Calculated properties

compound; space group; case; theory; remark; result
hafnium oxide (HfO₂); -; thin (010)-oriented layer, thickness t ≈ 8 Å; DFT (PBE); -; valence band maximum below the vacuum level 3.67 eV
Hf₃TiO₈; Fmm2, No. 42; La(Hf) defect (4-fold site), site fraction 1/6; DFT (PBEsol); -; "a-axis lattice constant 7.448 angstrom; b 6.966 angstrom; c-axis length 10.45 angstrom; avg. dopant–NN distance (4 neighbors) 2.350 angstrom; per-atom volume change ΔV/V0 5.923 %"
Hf₄ZrTi₃S₁₆; P3̄m1, No. 164; Hfᵢ⁰ defect, 24-atom supercell; HSE06 hybrid DFT; doubtful; "total magnetic moment per cell 0.494 μB; largest local magnetic moment (spin contribution) 0.048 μB"
CaMgMn3O8; Cm; -; revPBE; doubtful; orientationally averaged effective hole mass (harmonic average) 5.383 m0
Sn₄As₃ (101̄1) surface; R3̄m, No. 166; 10.6 Å thick; DFT (PBE); -; work function φ 4.39 eV
1T-hafnium diselenide; -; 2D sheet, 4-layer; PBE+D3(BJ); -; valence band maximum below the vacuum level 5.44 eV
WSiC₂ (112̄0) surface; R3m, No. 160; 4.6 Å thick; DFT (PBEsol); -; "mean nearest-neighbour distance 1.867 angstrom; separation of the film's two opposite outermost atomic planes 3.269 angstrom; minimum distance between any two atoms 1.801 angstrom"
TiSbSe₂Te₂; Pm, No. 6; 2D sheet, 2-layer; PBE+D3(BJ); -; energy of cleavage 0.48 J/m^2
Zr₂HfTiO₈; Immm, No. 71; Hf(Zr)⁰ defect, 36-atom supercell; revPBE; -; "calculated largest energy gap near the Fermi level 2.656 eV; calculated highest occupied to lowest unoccupied eigenvalue gap 2.656 eV"
BiPd (112̄0) surface; P6₃/mmc, No. 194; 6.4 Å thick; DFT (PBEsol); -; E_surf 0.91 J/m^2
Al₂CTe (112̄0) surface; R3m, No. 160; 3.6 Å thick; HSE06 hybrid DFT; -; electron affinity χ 3.25 eV
W₂MoS₅Se; Cm, No. 8; 2D sheet, layer number N = 1; DFT-LDA; doubtful; electron affinity χ 4.36 eV
MnP-type nickel monosilicide (100) surface; Pnma, No. 62; 10.4 Å thick; LDA (VWN); -; electronic DOS in a window of about ±0.2 eV centered on the Fermi energy 0.401 states/eV per atom
SnGeSTe; R3m; Bi substituting for Ge, 1 in 7; r2SCAN+rVV10; -; "a-axis lattice constant 4.151 angstrom; c-axis length 21.43 angstrom; avg. dopant–NN distance (6 neighbors) 3.027 angstrom; per-atom volume change ΔV/V0 2.108 %"
SnGe; F-43m; neutral Ge vacancy, 32-atom cell; DFT (PBE); -; electronic DOS in a window of about ±0.4 eV centered on the Fermi energy 0.271 states/eV per atom
GaSc₃O₆; R3̄, No. 148; Va(Sc)⁰ defect (site 2 of 2), 40-atom simulation cell, with respect to the elemental phases; r2SCAN meta-GGA; -; E_f 13.17 eV
tantalum carbide (TaC); P6₃mc, No. 186; (101̄0) slab, 8.8 Å thick; DFT (PBEsol); doubtful; electronic DOS in a window of about ±0.2 eV centered on the Fermi energy 0.352 states/eV per atom
HfTiZrNbO8; P2; -; DFT (PBE); -; cell volume per atom 13.5 Å3/atom
Y₃NbO₇; Cmcm, No. 63; -; DFT (PBEsol); -; orientationally averaged effective hole mass (harmonic average) 1.786 m0
rutile ZnF2; P42/mnm; neutral Zn vacancy, 24-atom cell; r2SCAN meta-GGA; -; "mean outward relaxation of the nearest neighbours around the defect 0.167 angstrom; largest host-atom relaxation distance 0.216 angstrom"
yttrium oxytelluride (Y₂O₂Te); I4/mmm, No. 139; Pb(Y) defect, 25% Pb doping; r2SCAN meta-GGA; -; "a-axis lattice constant 3.945 angstrom; c-axis length 13.34 angstrom; avg. dopant–NN distance (4 neighbors) 2.410 angstrom; per-atom volume change ΔV/V0 8.142 %"
buetschliite (K₂CaC₂O₆); -; Sr(K) defect, 12.5% Sr doping; r2SCAN meta-GGA; -; "a-axis lattice constant 5.354 angstrom; c-axis length 18.19 angstrom; avg. dopant–NN distance (9 neighbors) 2.717 angstrom; per-atom volume change ΔV/V0 -0.314 %"
Mo2S3Se; P3m1; neutral Mo vacancy (next to 6 S), 24-atom cell, from the pure elements; SevenNet-l3i5+D3(BJ) (machine-learned potential); -; E_f 5.02 eV
PtSSe; P3̄m1, No. 164; P(S) defect, site fraction 1/8; PBE+D3(BJ); -; "a-axis lattice constant 3.671 angstrom; c-axis length 9.442 angstrom; avg. dopant–NN distance (3 neighbors) 2.421 angstrom; per-atom volume change ΔV/V0 -0.922 %"
GeSi₇; Amm2, No. 38; Ga(Ge) defect, site fraction 1/4; DFT (PBEsol); -; "a-axis lattice constant 3.848 angstrom; b 7.753 angstrom; c-axis length 10.98 angstrom; avg. dopant–NN distance (4 neighbors) 2.410 angstrom; per-atom volume change ΔV/V0 0.172 %"
Ti2GeSi3; P2/c; -; PET-OMat-S (machine-learned potential); -; cell volume per atom 14.7 Å3/atom
Sn₂GeSeTe₂ (112̄0) surface; P3m1, No. 156; 8.5 Å thick; optB86b-vdW; -; calculated Eg^dir 0.911 eV
Co₂AgCu₂; C2/m, No. 12; -; MACE-MPA-0 (machine-learned potential); -; E_f 0.27 eV atom⁻¹
wurtzite aluminum phosphide (101̄0) surface; -; 6.6 Å thick; DFT-LDA; -; E_surf 0.93 J/m^2
molybdenum phosphide (MoP); P6₃/mmc, No. 194; (101̄0) slab, 11.1 Å thick; SevenNet-0 (machine-learned potential); -; E_surf 1.15 J/m^2
Hf₄Ni₄PbSi₃; P4̄3m, No. 215; Ni(Hf)⁰ defect (site 2 of 2), 24-atom supercell; DFT (PBEsol); doubtful: the moment doesn't fit the electron count, so bands are partly filled on this k-mesh; "total magnetic moment per cell 2.166 μB; largest local magnetic moment (spin contribution) 0.766 μB"
Li₆SbBi; R3̄m, No. 166; Mg(Li) defect (next to 1 Bi, 10 Li and 3 Sb), -0.5% biaxial strain in the (0001) plane (cubic {111}), 1 in 24 substituted; vdW-DF; -; "calculated largest energy gap near the Fermi level 0.381 eV; calculated highest occupied to lowest unoccupied eigenvalue gap 0.000 eV"